Simulation summary

* ScNb2Rh9 (P4/mmm): r2SCAN interband ε2 (0.5 eV) 38, interband ε2 (0.75 eV) 40, interband ε2 (1 eV) 55, interband ε2 (1.25 eV) 43, interband ε2 (1.5 eV) 40, interband ε2 (2 eV) 43
* La2RhAgGa (P21/m): r2SCAN field gradient Vzz (Rh) -11.6 ×10²¹ V/m², field gradient's asymmetry (Rh) 0.87, field gradient Vzz (Ag) 8.67 ×10²¹ V/m², field gradient's asymmetry (Ag) 0.46, field gradient Vzz (Ga) -8.07 ×10²¹ V/m², field gradient's asymmetry (Ga) 0.58
* BaSr3Np2N6 (C2/m): r2SCAN electrons per atom (filled shells, N 2p) 4.2, band centre from the valence band top (filled shells, N 2p) -2.31 eV
* Pb5Bi17O23(PO4)5 (Cm): HSE06 calculated band gap 3.69 eV
* Gd(OH)Se (P21/m): r2SCAN shear modulus 27.9 GPa, Young's modulus 73.1 GPa, Poisson ratio 0.31, density 6.05 g/cm³, hydrostatic bulk modulus 62.3 GPa, universal anisotropy index 1.3
* Li12UN6 (R-3): r2SCAN electron effective mass 4.70 m_e
* La2GaSn (P21/m), recoil-free γ-ray resonance absorption by tin-119: r2SCAN isomer shift against CaSnO3 or SnO2 (Sn) 1.87 mm/s, quadrupole splitting (Sn) 0.93 mm/s, field gradient Vzz (Sn) -9.97 ×10²¹ V/m², field gradient's asymmetry (Sn) 0.89
* Ag2Nb4O11 (R3c): r2SCAN gap slope with pressure -20.4 meV/GPa, calculated gap slope with log volume 3.15 eV, calculated least direct gap slope with log volume 3.31 eV, hydrostatic bulk modulus 154 GPa